Simulation summary

SiH3CH3* → CH3* + SiH3* on Ru(0001) by harmonic transition-state theory on optB88-vdW//rev-vdW-DF2 (remark: the same calculation in rev-vdW-DF2 missed its lab check on barriers; it probably has a faster way to split; only an estimate, as no saddle converged; a reactant or product has no intact minimum) → log10 of the backward rate constant in site⁻¹ s⁻¹ at 300 °C and unit coverages 5.8
CH3CH2OH* + F* -> CH3CH2O* + HF* on Mo (110) by harmonic transition-state theory on optB88-vdW//rev-vdW-DF2 (remark: the same calculation in rev-vdW-DF2 missed its lab check on barriers) → log10 of the backward rate constant in site⁻¹ s⁻¹ at 300 °C and unit coverages 9.3